Computed values

r²SCAN run on amorphous Ge24As22S29Se25 (remark: a learned potential made the glass) finished: εs = 9.528